{"compound": "YC4", "space_group": "Cmcm", "method": "isotropic Eliashberg theory in PBEsol", "isotropic Migdal–Eliashberg critical temperature [K]": 0.3}
{"compound": "Ga4Sr", "space_group": "I4/mmm, tetragonal", "method": "isotropic Eliashberg theory in PBEsol", "isotropic Migdal–Eliashberg critical temperature [K]": 0.0}
{"compound": "B2 PtSc", "space_group": "Pm-3m, cubic", "method": "isotropic Eliashberg theory in PBEsol", "isotropic Migdal–Eliashberg critical temperature [K]": 2.6}
{"compound": "PdNa2H3", "space_group": "Immm, orthorhombic", "method": "isotropic Eliashberg theory in PBEsol", "isotropic Migdal–Eliashberg critical temperature [K]": 1.3}